Sn4AgPd (P4/mmm) by PET-MAD-S 1.6 (machine-learned potential) => cell volume per atom 24.3 Å³ per atom